Calculated properties

Crystal	Case	Method	Remark	¹¹⁵In quadrupolar coupling constant C_Q [MHz]	EFG asymmetry parameter η
InGaZnO4 (amorphous)	In atom (bonded to 5 O; 3.26 Å from the defect) at an O vacancy holding two H (charge 0; as two H on metals; the missing O was bonded to 1 In, 1 Ga and 1 Zn; nearest metals Ga at 1.8 Å, Zn at 2.2 Å, In at 2.3 Å, Zn at 2.8 Å and Ga at 3.6 Å)	r²SCAN	such values missed their lab check, which had only other elements; a learned potential made the glass; includes a lasting rearrangement of the glass	-297	0.40